We ran PBEsol on r²SCAN geometries on Sn diffusion by exchange with a vacancy in WC (space group P-6m2) (substitutional on the W site, paired with V_W) (remark: not checked against measurements; activation energies built on it missed their lab check) and found that its barrier to migration parallel to the (001) plane is 4.21 eV, its upper bound on the 3D migration barrier is 4.24 eV and its maximum saddle-point energy of the dopant-moving jumps, with the lowest dopant–vacancy pair as zero is 1.41 eV. When C on O's site next to a vacancy of O in monoclinic HfO2 (space group P21/c) (on the O site with 3 Hf neighbours at a mean 2.08 Å and the O site with 3 Hf neighbours at a mean 2.08 Å, net spin 1 μB at charge +3 and 0 μB at charge +2, in a metastable form at charge +2) is calculated with DD-r²SCAN (remark: it has rearranged away from the named sites; one charge is never the lowest (negative U); such barriers missed their lab check, and real ones can be far lower), the classical barrier for electron capture at charge state +3 (configuration-coordinate diagram) is 1.67 eV and the Marcus barrier for conduction-band electron capture by the +3 charge state is 0.77 eV.